Calculated properties

TaNbO5 in C2/m, neutral niobium-on-tantalum antisite defect, supercell size: 28 atoms, reference: pure elements / revPBE (remark: doubtful: it includes the strain energy of another functional's geometry) / formation enthalpy: 0.5 eV
Bi2Sb2S3Te3 in Cm, neutral Sb vacancy (site 2 of 2), 30-atom cell, from the pure elements / MACE-MPA-0+D3(BJ) (machine-learned potential) / formation enthalpy: 1.4 eV
SiGe5N8 in I-4, neutral silicon-on-germanium antisite defect (site 1 of 2), supercell size: 28 atoms, reference: pure elements / optB86b-vdW (remark: doubtful: it includes the strain energy of another functional's geometry) / formation enthalpy: -2.3 eV
Sn3GeO8 in Immm, neutral oxygen vacancy defect (site 1 of 3), supercell size: 24 atoms, reference: pure elements / PW91 (remark: doubtful: it includes the strain energy of another functional's geometry) / formation enthalpy: 3.7 eV
BiSb3SeTe5 in Cm, neutral tellurium vacancy defect (site 1 of 5), supercell size: 30 atoms, reference: pure elements / SevenNet-l3i5 (machine-learned potential) (remark: doubtful: it includes the strain energy of another functional's geometry) / formation enthalpy: 0.9 eV
HfTa2NbC4 in P2/m, neutral carbon vacancy defect (next to 1 Hf, 2 Nb and 3 Ta), supercell size: 32 atoms, reference: pure elements / PET-OMAD-S (machine-learned potential) / formation enthalpy: 0.6 eV
Mg2TiGeO6 in R3, neutral copper at an interstitial site, supercell size: 40 atoms, reference: pure elements / LDA / formation enthalpy: 4.1 eV
Hf2TiNbN4 in Pmmm, neutral niobium-on-titanium antisite defect, supercell size: 32 atoms, reference: pure elements / SevenNet-l3i5 (machine-learned potential) / formation enthalpy: 1.6 eV
In2PSb in R3m, neutral phosphorus vacancy defect, supercell size: 28 atoms, reference: pure elements / SevenNet-0 (machine-learned potential) / formation enthalpy: 1.2 eV
IrAl in P3m1, neutral carbon at an interstitial site, Al-rich chemical potentials, 32 atoms per supercell, biaxial ε∥ = -3% in (0001) / LDA (remark: doubtful: it includes the strain energy of another functional's geometry) / formation enthalpy: 1.4 eV
WMoO6 in P4mm, neutral molybdenum-on-tungsten antisite defect, supercell size: 32 atoms, reference: pure elements / rSCAN (remark: doubtful: it includes the strain energy of another functional's geometry) / formation enthalpy: 0.9 eV
Mg in Fm-3m, neutral H interstitial, 36-atom cell, from the pure elements / PET-OMat-S (machine-learned potential) / formation enthalpy: 0.1 eV
BiInH6 in P4/mmm, neutral bismuth vacancy defect, supercell size: 32 atoms, reference: pure elements / SevenNet-0 (machine-learned potential) / formation enthalpy: -0.4 eV
In4AsPO10 in P1, neutral oxygen vacancy defect (site 6 of 10), supercell size: 32 atoms, reference: pure elements / PBE / formation enthalpy: 4.1 eV
LaYNb2O8 in C2, neutral lithium at an interstitial site, supercell size: 24 atoms, reference: pure elements / RPBE (remark: doubtful: it includes the strain energy of another functional's geometry) / formation enthalpy: 1.0 eV
CoNiSi4 in P4/mmm, neutral silicon-on-nickel antisite defect, supercell size: 24 atoms, reference: pure elements / LDA (remark: doubtful: it includes the strain energy of another functional's geometry) / formation enthalpy: 2.6 eV